We ran r2SCAN+rVV10 on an O atom (bonded to S, and to 2 Cu of the surface) of intact adsorbed SO2 on adsorbate-free Cu (111) facet (at a coverage of 1.14/nm²) and found that its bond length O-S is 1.57 Å, its shortest bond length O-Cu (to the surface) is 2.04 Å, its longest bond length O-Cu (to the surface) is 2.33 Å and its height above the adsorbate-free surface's top heavy atom is 1.8 Å. When an O atom (bonded to S, and to Rh of the surface) of intact adsorbed SOCl2 on adsorbate-free Rh (111) facet (at a coverage of 1.01/nm²) is calculated with r2SCAN+rVV10 (remark: at best metastable, as a reacted form is lower), the bond length O-S is 1.49 Å, the bond length O-Rh (to the surface) is 2.23 Å and the height above the adsorbate-free surface's top heavy atom is 2.2 Å. We ran r2SCAN+rVV10 on an O atom (in CH3O3S; bonded to S, and to Si of the surface) of reacted MeSO3H (split into CH3O3S (on Si) and H (on N)) on amorphous Si3N4 with 4.3 NH2 and 4.3 NH per nm² (coverage 0.86 per nm²) (remark: one small patch, and a learned potential made the glass; the surface is metastable, as it has a lower form; other products may be lower) and found that its bond length O-S is 1.56 Å, its bond length O-Si (to the surface) is 1.72 Å and its height above the adsorbate-free surface's top heavy atom is 0.0 Å.